Calculated properties

We ran r2SCAN+rVV10 on RbXeF5 (Pnma) and found that its computed smallest valence-to-conduction band separation at the same k-point is 3.89 eV. When Ba₄HfAs₄ (P-43n) is calculated with HSE, the computed smallest valence-to-conduction band separation at the same k-point is 1.75 eV.